Calculated properties

boundary diffusion of the substitutional-Co/Al-site-vacancy pair along the Σ3 (111) symmetric tilt boundary with [1-10] tilt axis in CsCl-type RhAl by DFT-PBEsol (remark: not checked against measurements) -> migration barrier (along [1-10]) 2.07 eV, migration barrier (along [11-2]) 2.07 eV, migration barrier in the easiest direction minus the bulk's -0.68 eV, migration barrier in the easiest direction minus the bulk's, plus the segregation energy -1.76 eV
reaction Ru(Me-amd)2(CO)2(g) + HCHO(g) → Ru(s) + 2 C2H2(g) + 4 HCN(g) + 3 CO(g) + 6 H2(g), Me-amd: N,N'-dimethylacetamidinate by RPBE//rev-vdW-DF2 (remark: this method missed its lab check, putting depositions too far uphill) -> electronic reaction energy 12.42 eV, reaction free energy with each gas at 1 bar (200 °C) 1.83 eV, reaction free energy with each gas at 1 bar (300 °C) 0.01 eV, reaction free energy with each gas at 1 bar (400 °C) -1.82 eV
TiC (titanium(IV) carbide) in No. 225, Ar at a vacancy trap on the C sublattice, Ar next to 6 Ti and 12 C by DFT-r2SCAN -> vibrational energy ħω of Ar in the fixed host (lowest of three modes) 37 meV, vibrational energy ħω of Ar in the fixed host (middle of three modes) 37 meV, vibrational energy ħω of Ar in the fixed host (highest of three modes) 37 meV
rutile magnesium difluoride in No. 136, gold dopant on a magnesium site (Au$_{Mg}$) by DFT-HSE06 (remark: spin-orbit coupling matters here, and is left out; less sure for a partly filled d or f shell; the host's gap may be too narrow) -> transition level above valence band (+1/0) 2.99 eV, transition level below conduction band (+1/0) 6.48 eV, transition level above valence band (0/-1) 5.37 eV, transition level below conduction band (0/-1) 4.10 eV, transition level above valence band (-1/-3) 8.33 eV, transition level below conduction band (-1/-3) 1.14 eV
amorphous In-Ga mixed oxide with a molar In-to-Ga ratio of 2:1, O atom (bonded to 3 In and 1 Ga; 2.76 Å from the defect) at an O vacancy holding two H (charge +2; as one H on metal and a hydroxyl; the missing O was bonded to 1 In and 2 Ga; nearest metals Ga at 2.0 Å, Ga at 2.1 Å, In at 2.4 Å, In at 3.0 Å and Ga at 3.7 Å) by DFT-r2SCAN (remark: such values missed their lab check; a learned potential made the glass) -> quadrupole coupling C_Q of ¹⁷O -2.89 MHz, field-gradient asymmetry η 0.51
ordered inverse spinel dizinc stannate in No. 91, gadolinium dopant on a tin site (Gd$_{Sn}$), with the pure elements as reservoirs by r2SCAN with HSE06 band edges (remark: the guest's 4f shell is frozen; not checked against measurements) -> formation energy with Fermi level in mid gap -2.16 eV, most stable charge with Fermi level in mid gap -1 e
Ge(111), with one H on each top Ge atom, etch step (*Ge)SiH2Cl + HF(g) + H2O(g) → *GeH + H2O(g) + SiH2ClF(g) (HF breaking the last Si-Ge back bond, with H2O as the proton's relay), 1.25 nm² cell by HSE06-D3(BJ)//r2SCAN+rVV10 (remark: its k-points omit Γ, so the gap may be too wide) -> calculated gap of the thin slab with its surface states (before the step) 1.82 eV, highest occupied level of the slab (before the step, relative to vacuum) -5.01 eV, lowest unoccupied level of the slab (before the step, relative to vacuum) -3.19 eV, calculated gap of the thin slab with its surface states (after the step, with any gaseous product gone) 1.82 eV, highest occupied level of the slab (after the step, with any gaseous product gone, relative to vacuum) -4.87 eV, lowest unoccupied level of the slab (after the step, with any gaseous product gone, relative to vacuum) -3.06 eV
gas-phase reaction IrHF2 → IrF + HF by CCSD(T)//PBE0-D3(BJ) (remark: not checked against measurements; spin-orbit coupling is treated only roughly; the program warned about an electronic state) -> reaction enthalpy at 298 K 201.9 kJ/mol